Calculated properties

At the PET-MAD-S 1.6 (machine-learned potential) level, Ra2NaAg3Si2S8 (P2) shows a ΔHf of -1.2 eV atom⁻¹.

According to optB88-vdW, hexagonal Cu2 Ga2 Y1 Zr1 (#187) (remark: doubtful: it includes the strain energy of another functional's geometry) has a ΔHf of -0.5 eV atom⁻¹.